Calculations on a Sb-for-Se substitution in Al4 Cd1 P4 Se1 (R3m, no. 160) (on 1 of 4 sublattice sites) with DFT-r2SCAN yield a lattice constant a of 3.920 Å, a lattice constant c of 49.68 Å, a mean distance from the doped site to its 4 nearest neighbours of 2.693 Å and a change in volume per atom of 0.879 %.